DFT results

Formula, Space group, System, Functional, Remark, Result
second transition state in the aqueous cleavage of the Si-Si bond of SiH3-SiH3 (a cluster model of silicon) by water (helped by ethylenediamine), -, "3 further explicit waters, etchant at 1 mol/L, associative path; at this point: Si-Si breaks", ωB97M-V/SMD//B3LYP-D4, -, WBI(Si–Si_leaving) 0.60; IAO-derived charge of the silicon center 0.77 e; IAO charge on the leaving Si -0.02 e
hydrogenated amorphous silicon (a-Si:H) containing 10% hydrogen (H12Si108 supercell), -, "reaction Si-H + H2 → Si-H + H2 of one molecule with one Si-H bond, via the lowest-energy TS located among the bonds studied", r²SCAN on r²SCAN+rVV10 geometries, "barely checked against measurements; a learned potential made the glass; probably about 0.2 eV too low, to judge by coupled cluster on molecules; a higher saddle may lie on the way", activation energy E_a from the lowest-energy pre-reaction state at the bond 2.04 eV
(01-12) surface of α-AlF3 at its pentacoordinate site, -, "reaction Al* + 3 F* + SiCl4(g) → Al vacancy + AlF2Cl(g) + SiFCl3(g) at a top Al atom (originally bonded to 5 F), lateral cell area of 1.92 nm²", HSE06-D3(BJ)//r²SCAN+rVV10, r2SCAN+rVV10 missed its lab check on which materials etch, overall reaction energy per atom removed 4.95 eV
aqueous cleavage of the Si-O bond of SiF3-OAs(OH)2 (a cluster model of arsenic-doped oxide) by water, -, "+3 explicit H2O, pure H2O, associative", ωB97M-V/C-PCM//B3LYP-D4, this method missed its lab check, "G_rel of the reactant complex (RC) at 25 °C, with the infinitely separated reactants set to zero 14.4 kJ/mol; Gibbs free energy change at 25 °C from the separated reactants to transition state 1 (Si-O bond-forming step) 22.1 kJ/mol; free-energy difference at 25 °C (first intermediate, an adduct, minus separated reactants) 7.7 kJ/mol; free energy of intermediate 2 (an adduct) with respect to the isolated reactants at 25 °C 12.7 kJ/mol; G(INT3, adduct) − G(separated reactants) at 25 °C 28.8 kJ/mol; ΔG_TS4 relative to the sum of the isolated reactants (Si-O scission, T = 25 °C) 27.2 kJ/mol"
m-hafnium oxide, -, "Sc at the Hf position (Sc_Hf), total spin moment of 2 μB in the +1 charge state and 1 μB in the 0 charge state", HSE06 hybrid DFT, the same atoms are lower as another defect; the host also self-traps holes; such energies were too low in their lab check, vertical photoionisation energy for hole release from charge state +1 1.44 eV
W2C (ditungsten carbide), "P-31m, trigonal", "Ru at the C position (Ru_C), lowest-energy inequivalent site, rich limits bounded by the elemental phases or spontaneous vacancy formation, competing compounds not considered", optB86b-vdW on r²SCAN geometries, not checked against measurements, "E_sol(Ru), W-rich, μ_Ru = E_bulk(Ru) 4.36 eV; E_sol(Ru), C-rich, μ_Ru = E_bulk(Ru) 4.52 eV"
diamond cubic silicon, -, "substitutional Ta (Ta_Si), charge state +1, off-center Ta, free-carrier scattering neglected, defect concentration 1×10²⁰ cm⁻³", r²SCAN + T-matrix and Boltzmann transport, this method missed its lab check on dopants that give free carriers, "average phonon-defect relaxation rate 1/τ at 1 THz, mass mismatch only 1.0 ns⁻¹; average phonon-defect relaxation rate 1/τ at 1.5 THz, mass mismatch only 9.0 ns⁻¹; average phonon-defect relaxation rate 1/τ at 2 THz, mass mismatch only 88 ns⁻¹; average phonon-defect relaxation rate 1/τ at 3 THz, mass mismatch only 190 ns⁻¹; average phonon-defect relaxation rate 1/τ at 4 THz, mass mismatch only 78 ns⁻¹; average phonon-defect relaxation rate 1/τ at 6 THz, mass mismatch only 72 ns⁻¹"
a-InGaZnO4 model prepared by cooling at 3 K/ps, -, "O atom (bonded to 1 In, 1 Ga and 1 Zn; 2.88 Å from the defect) at an O vacancy (charge +2; the missing O was bonded to 2 Ga and 1 Zn; nearest metals Ga at 1.9 Å, Zn at 1.9 Å, Ga at 2.0 Å, Zn at 3.2 Å and Zn at 3.3 Å)", LAK on r²SCAN geometries, such values missed their lab check; a learned potential made the glass, NQCC C_Q for ¹⁷O 4.78 MHz
interstitial F in amorphous In-Zn oxide (In:Zn = 2:1), -, "at a site where it rests at charge -1 as a fluoride ion, with F bonded to In at 2.13 Å, Zn at 2.25 Å, Zn at 2.30 Å, Fermi level at the conduction band minimum, against ½F2", r2SCAN meta-GGA, a learned potential made the glass; not checked against measurements; one site in one model, energy of formation for charge state -1 -2.95 eV
"cubic SiC (3C, F-43m) doped with 4.5×10²⁰ cm⁻³ Ga (0.926% of the Si sites)", -, "neutral dopants on a regular lattice, r2SCAN cell of the dopant-free crystal, SOC off", LAK on r²SCAN geometries, "the same calculation in HSE06 missed its lab check; the mass is rough, as the band is strongly mixed", hole optical effective mass 0.773 m₀; unscreened plasma frequency 0.894 eV
NH3 attack on SiF3-F with Si–F cleavage in water, -, "3 added explicit waters, c(etchant) = 1 mol/L, along the associative path", ωB97M-V/C-PCM//B3LYP-D4, this method missed its lab check, "G_rel of the reactant complex (RC) at 25 °C, with the infinitely separated reactants set to zero 37.6 kJ/mol; free-energy difference at 25 °C (first intermediate, an adduct, minus separated reactants) -63.5 kJ/mol; free energy of the second transition state (2 hydrogen transfers) with respect to the isolated reactants at 25 °C -10.1 kJ/mol; free energy of intermediate 2 (an adduct) with respect to the isolated reactants at 25 °C -11.2 kJ/mol; ΔG‡ for Si-N bond formation via TS3 measured from the separated reactants at 25 °C 16.0 kJ/mol; G(INT3, adduct) − G(separated reactants) at 25 °C -45.1 kJ/mol"
gas-phase conversion of NbBr5 to NbBr4I via protonolysis by HI with release of HBr, -, -, PW6B95-D3(BJ)//ωB97X-D3(BJ), the same calculation in ωB97M-V missed its lab check on activation energies, enthalpy of the singlet transition state relative to the separated reactants at 298 K 12.1 kJ/mol
the reaction SiHOCH(CH3)2* → SiOCH(CH3)2* + H* on Si-terminated C49-TiSi2(021) (axes a < c < b), -, -, r²SCAN+rVV10//rev-vdW-DF2, not checked against measurements; the surface itself rearranges, reaction energy at infinite separation of the adsorbed species -0.72 eV
ruthenium vacancy defect at the (100)-oriented surface of CsCl-type RuAl terminated by aluminum atoms, -, "unreconstructed surface, lowest-energy termination", r²SCAN + transition-state theory with r²SCAN vibrations, this method missed its lab check on pure metals' adatoms; uses lower magnetic states in which it wasn't relaxed, "log10 of the single-defect diffusivity in cm² s⁻¹ at 300 °C -24.2; log10 of the surface diffusion coefficient for mass transport times layer thickness, δD_s in cm³/s, at 100 °C for the stoichiometric crystal -64.2; log10 of the surface diffusion coefficient for mass transport times layer thickness, δD_s in cm³/s, at 300 °C for the stoichiometric crystal -44.6; log10 of the surface diffusion coefficient for mass transport times layer thickness, δD_s in cm³/s, at 400 °C for the stoichiometric crystal -39.2"
gaseous HfCl3(NMe2), -, name: trichloro(dimethylamido)hafnium, binary-encounter-Bethe (BEB) theory on Hartree-Fock orbitals with an ωB97M-V threshold, not checked against measurements; Hartree-Fock's electronic state may differ from DFT's, ⟨σ_ion v⟩ for Maxwellian electrons at kT_e = 2 eV 3.5e-16 m³/s; ⟨σ_ion v⟩ for Maxwellian electrons at kT_e = 3 eV 3.2e-15 m³/s; ⟨σ_ion v⟩ for Maxwellian electrons at kT_e = 5 eV 2.3e-14 m³/s; ⟨σ_ion v⟩ for Maxwellian electrons at kT_e = 10 eV 1.3e-13 m³/s
"SOCl2 adsorbed on Si0.5Ge0.5(100)-(2×1), with one H on each dimer atom", -, "coverage 0.82 per nm², intact", rev-vdW-DF2//r²SCAN+rVV10, "not checked against measurements; one random arrangement of the alloy; at best metastable, as a reacted form is lower in r2SCAN+rVV10", E_ad (negative values indicate attraction to the surface) -0.33 eV
"O-deficient site (V_O) with 2 H added, close to the a-SiO2/a-InGaZnO4 interface", -, "a-InGaZnO4 side of interface 1, d = 0.8 Å", r2SCAN meta-GGA, "one site in one model; a lower structure may be missing; the passivant doesn't stay bonded at the defect; binding against interstitial H probably comes from the glass's unlike sites, not an attraction; includes a wider rearrangement of the stack; an unsure charge correction; its depth differs with its charge; not checked against measurements", "interstitial-H binding energy (positive if bound) relative to 2 separate H_i 4.1 Å into amorphous SiO2, Fermi energy at the a-InGaZnO4 gap center 2.21 eV"
isolated Na⁰–Pd⁰ atom pair, -, "lowest state found, E(AB) − E(A) − E(B)", scalar-relativistic PBE0, not checked against measurements, interaction energy ΔE_int at 0.2 Å 9326.2 eV; interaction energy ΔE_int at 0.25 Å 5727.4 eV; interaction energy ΔE_int at 0.3 Å 3743.0 eV; interaction energy ΔE_int at 0.35 Å 2587.5 eV; interaction energy ΔE_int at 0.4 Å 1862.3 eV; interaction energy ΔE_int at 0.45 Å 1352.3 eV
reaction ScCp2Cl(g) + 2 [Al(N(CH3)2)3]2(g) → Al3Sc(s) + AlCl(g) + 12 CH3NCH2(g) + 5 C2H2(g) + 6 H2(g), -, -, rev-vdW-DF2, "this method missed its lab check, putting depositions too far uphill", "reaction energy (electronic) 34.52 eV; reaction free energy ΔG(T = 200 °C, p_i = 1 bar for each gas) 15.82 eV; reaction free energy ΔG(T = 300 °C, p_i = 1 bar for each gas) 12.50 eV; reaction free energy ΔG(T = 400 °C, p_i = 1 bar for each gas) 9.17 eV"
SiCl2F2(a) → SiClF2(a) + Cl(a) on CoSi(100)-Co/Si, -, -, harmonic transition-state theory on RPBE//rev-vdW-DF2, DFT didn't follow the whole path, "common logarithm of the rate constant of the back reaction in s⁻¹ per site, at 300 °C and unit coverages -0.5; log₁₀ of the surface reaction probability per collision from the gas phase at 300 °C -11.6"
the aqueous cleavage of the Si-O bond of SiF3-OGe(OH)3 (a cluster model of SiGe's oxide) by HF with H3O⁺, -, "3 further explicit waters, etchant at 1 mol/L, its parts already together, associative path", ωB97M-V/C-PCM//B3LYP-D4, this method missed its lab check; the change with temperature is unreliable, lg(k/s⁻¹) per bond from Eyring theory at 80 °C and c(preassociated etchant) = 1 mol/L 2.2
an isolated pair of neutral Mg atoms, -, "lowest electronic state found, relative to the separate atoms", scalar-relativistic r²SCAN, not checked against measurements, interaction energy ΔE_int at 0.35 Å 971.8 eV; interaction energy ΔE_int at 0.4 Å 697.6 eV; interaction energy ΔE_int at 0.45 Å 520.8 eV; interaction energy ΔE_int at 0.5 Å 404.2 eV; interaction energy ΔE_int at 0.6 Å 266.7 eV; interaction energy ΔE_int at 0.7 Å 162.5 eV
Ti-doped monoclinic Hf0.5Zr0.5O2 (P21/c) with 6.25% of cation sites substituted, -, "ε_xx = ε_yy = 0% referred to the polar phase's (001) plane, this phase's own lowest-energy orientation, one SQS realization, Hf15Zr15Ti2O64", r²SCAN+rVV10, -, "average effective coordination number of O 3.4; d_mean(O), bond length 2.124 Å"
clean Ru(0001), -, "loss peak (mostly the C-H stretch of CH3 bonded to N; the 3rd highest in wavenumber of 3 such) in the infrared difference spectrum (after less before, reacting groups only, field normal to the surface, 20 cm-1 line width) of the step NMe2* + H* → HNMe2 (earlier: HNMe2 dissociates at a bond to H), lateral cell size 1.0 nm²", r²SCAN+rVV10, such values missed their lab check in r2SCAN+rVV10; the product may have lower forms, wave number (harmonic) 2787 cm-1